Simulation summary

| formula | space group | system | theory | remark | ionization energy [eV] |
|---|---|---|---|---|---|
| TlErS2 | R-3m | (10-14) surface, ending in S over TlEr, from the bulk band edges | HSE06 | 4f levels left out | 4.5 |
| Ruddlesden–Popper NaPrTiO4 | - | (101) surface plane, terminated by O over Pr, from the bulk band edges | r²SCAN | 4f levels left out | 5.2 |
| Ba3GaSb3 | Pnma, no. 62 | (110) surface plane, terminated by Ba over Sb, Ba (out of BaSb), Sb (out of BaSb), Ga, Ba, Sb, Ba, Sb, Ba, Sb and Ga, from the bulk band edges | HSE06 | - | 3.3 |
| La11Y5O24 | C2 | (001) surface, ending in LaO2 over Y2O2, LaO2 and LaO2, from the bulk band edges | r²SCAN | - | 4.8 |